DFT results

[HSE06] sapphire (aluminium oxide), substitutional technetium impurity at the aluminum site (Tc_Al), charge +2, spin 1, about C1 symmetry, nucleus: Al with 6 O at 1.81 to 2.04 Å, 2.89 Å from the atom with the most spin (remark: the isotropic part lacks core polarization): isotropic ²⁷Al HFCC = 8.46 MHz, ²⁷Al anisotropic hyperfine constant b (A∥ = a + 2b) = 1.06 MHz
[LDA] zinc blende AlN co-doped with 12.5% Ga and 12.5% La on the cation sites, stress-free, one quasi-random Al36Ga6La6N48 cell (remark: not checked against measurements): energy referenced to the wurtzite polymorph = 28.2 meV per formula unit
[HSE06 on r2SCAN+rVV10 geometries] Zr-substituted ZnO in the rocksalt structure (cation-site occupancy: 4.17% Zr, 4.17% compensating vacancies), stress-free, one quasi-random Zn44Zr2O48 cell (remark: this method missed its lab check): calculated E_gap (counting any defect levels) = 2.85 eV
[r2SCAN+rVV10] vacancy-compensated P21/c HfO2 with 12.5 cation% La and 3.12% of the O sites empty (dopants filling adjacent cation layers in sequence, layer normal along c of the polar phase), stress-free, Hf28La4O62 cell: crystallographic density = 9.574 g/cm^3, effective infrared-active mode frequency = 311 1/cm
[optB86b-vdW on r2SCAN geometries] hexagonal niobium(III) nitride (P-6m2), potassium diffusion via vacancies, on Nb's site, paired with a vacancy of Nb (remark: not checked against measurements; a structure wasn't relaxed in its final electronic state): solute–vacancy binding energy (positive = attractive) = 0.78 eV
[RPBE-D3//r2SCAN+rVV10] O3 adsorbed on α-cristobalite SiO2(101) with 4.9 OCH3 per nm², coverage 0.61 per nm², reacted: split into CH2O (with CH2 from the surface, unbound) and O2 (unbound), 1 O-O bond opened (remark: not checked against measurements; other products may be lower): energy of reactive adsorption from the gas phase, negative for exothermic adsorption = -3.18 eV
[r²SCAN] N substituting for O near the a-Al2O3/a-InGaZnO4 interface, 2.7 Å into the amorphous InGaZnO4 from interface 2, at a site bonded to 1 Ga + 2 In + 1 Zn, Fermi level at the VBM of amorphous InGaZnO4, against N2 molecules and O2 molecules (remark: one site in one model; includes a wider rearrangement of the stack; not checked against measurements): E^f (q = +2) = 1.86 eV, E^f (q = +1) = 3.10 eV, E^f (q = -1) = 5.13 eV
[r²SCAN] initially bare Mo(100), then modified (added Cl: 10.1 per nm²), recoil ejection of Cl from the surface, kick along the outward normal to the Cl atom, which has 2 Cl-Mo bonds to the surface and is outermost, 0.79 nm² cell at 0 K (remark: this method missed its lab check on differences between elements' cohesive energies): vertical dissociation energy for removing a neutral chlorine atom at fixed geometry = 3.86 eV